reaction 4 Al(C2H5)3(g) + 2 Ti(CH3)Cl3(g) → TiAl2(s) + 2 Al(C2H5)2Cl(g) + TiCl4(g) + 9 C2H2(g) + 14 H2(g) / ωB97M(2) with measured sublimation enthalpies and rev-vdW-DF2's formation energy of the solid (remark: the same calculation in ωB97M-V missed its lab check) / reaction enthalpy at 298 K: 22.73 eV